CoIn5La (P4/mmm) by vdW-DF-C09 → heat of formation -0.29 eV/atom
Ag4Al2CuZn (Cmmm) by LDA (remark: doubtful: it includes the strain energy of another functional's geometry) → heat of formation -0.08 eV/atom
Pb2SnS2Te (P3m1) by r²SCAN → heat of formation -0.52 eV/atom
In2S3Se3Y2 (P1) by SevenNet-0 (machine-learned potential) → heat of formation -1.20 eV/atom
InLaTe (P4/nmm) by PET-OMat-S (machine-learned potential) → heat of formation -1.02 eV/atom
Cs2RuBr5Cl (I4mm) by MACE-MPA-0 (machine-learned potential) → heat of formation -1.22 eV/atom
Cd3Zn3S2Se4 (Cm) by PBEsol → heat of formation -0.64 eV/atom
Mg4AlSn (P4/mmm) by rMS-RPBEl → heat of formation -0.01 eV/atom
CdInNSc2 (P4/mmm) by MACE-MPA-0 (machine-learned potential) → heat of formation -0.71 eV/atom
KInSi (P-6m2) by LDA (remark: doubtful: it includes the strain energy of another functional's geometry) → heat of formation -0.04 eV/atom
AlCu2InOSe3 (P1) by PBEsol → heat of formation -0.67 eV/atom
TiMo2Si2C5 (R3m) by r²SCAN → heat of formation 0.00 eV/atom